DFT results

r²SCAN on HSE06 geometries gives a platinum dopant on an indium site (Pt_In) in ZB indium phosphide (charge +1, spin 1, about Cs symmetry, nucleus: Pt with 4 P at 2.32 to 2.36 Å, part of the defect and with the most spin) (remark: transition-metal guests' couplings missed their lab check; the ground state is unsure; much of the isotropic part may be the PAW potential's error; the orbital term is left out, and may be large; in a test radical the isotropic part was over 25% off the all-electron value) an isotropic ¹⁹⁵Pt hyperfine coupling constant A_iso of -401 MHz.
HSE06 gives a platinum dopant on an aluminum site (Pt_Al) in w-aluminum nitride (charge -1, spin 1, about Cs symmetry, nucleus: Pt with 4 N at 2.11 to 2.17 Å, part of the defect and with the most spin) (remark: transition-metal guests' couplings missed their lab check; much of the isotropic part may be the PAW potential's error; the orbital term is left out, and may be large) an isotropic ¹⁹⁵Pt hyperfine coupling constant A_iso of -669 MHz.
HSE06 predicts that a platinum dopant on a zirconium site (Pt_Zr) in monoclinic zirconia (space group P2_1/c) (charge +1, spin 1/2, about C1 symmetry, nucleus: Pt with 6 O at 1.93 to 2.10 Å, part of the defect, 1.93 Å from the atom with the most spin) (remark: transition-metal guests' couplings missed their lab check; much of the isotropic part may be the PAW potential's error; the orbital term is left out, and may be large) has an isotropic ¹⁹⁵Pt hyperfine coupling constant A_iso of -544 MHz.
r²SCAN on HSE06 geometries predicts that substitutional platinum (Pt_C) in cubic diamond (carbon) (charge -2, spin 1, about C3v symmetry, nucleus: Pt with 7 C at 1.89 to 2.52 Å, part of the defect and with the most spin) (remark: transition-metal guests' couplings missed their lab check; the ground state is unsure; much of the isotropic part may be the PAW potential's error; the orbital term is left out, and may be large; in a test radical the isotropic part was over 25% off the all-electron value) has an isotropic ¹⁹⁵Pt hyperfine coupling constant A_iso of -446 MHz.